{"compound": "gaseous Ta(SiH3)F4", "method": "PBE0-D3(BJ)", "Ta-Si bond length (central atom to ligand) [Å]": 2.646, "min. d(Ta-F) (central atom–ligand) [Å]": 1.844, "longest Ta-F bond length, centre to ligand [Å]": 1.870, "IAO charge on the central Ta [e]": 1.91, "atoms-in-molecules (AIM) charge of the central Ta atom [e]": 2.68}
{"compound": "Ta(N(CH3)2)4(SiH3) + HN(CH3)2 product channel of the gas-phase Ta(N(CH3)2)5 + SiH4 reaction", "method": "ωB97X-D3(BJ)", "newly formed Ta–Si bond distance in product 1 [Å]": 2.64, "Mayer bond order (MBO) of the newly formed Ta–Si bond in the first product": 0.95, "first product's Hirshfeld charge on tantalum [e]": 0.61, "length of the newly formed H–N bond in the second product [Å]": 1.01, "H–N Mayer bond order in the second product (new bond)": 0.98}